formula; symmetry; theory; DOS within ~0.2 eV of EF [states/eV per atom]
Ta5RhPt4; P4/mmm, no. 123; BLYP; 0.659